Calculated properties

[GGA-PBEsol] A15 V3As in Pm-3n: minimum optical phonon frequency ω_min at the Γ point (imaginary modes negative) = 159.2 1/cm
[PET-OMAD-S (machine-learned potential)] TiW5Al2C4 in P3m1: minimum optical phonon frequency ω_min at the Γ point (imaginary modes negative) = 43.61 1/cm
[GGA-PBEsol] hexagonal tungsten carbide in P-6m2, +1.5% isotropic strain within the (11-20) plane: minimum optical phonon frequency ω_min at the Γ point (imaginary modes negative) = 550.4 1/cm
[GGA-PBEsol] K2NiF4-type dicalcium silicate: minimum optical phonon frequency ω_min at the Γ point (imaginary modes negative) = 193.1 1/cm, lattice thermal conductivity at 300 K, averaged over x, y and z = 13.58 W m⁻¹ K⁻¹, lattice thermal conductivity perpendicular to the c axis at 300 K = 14.82 W m⁻¹ K⁻¹, lattice thermal conductivity in the c direction at 300 K = 11.09 W m⁻¹ K⁻¹, Tr(κL)/3 at 300 K with zero isotopic mass variance = 13.75 W m⁻¹ K⁻¹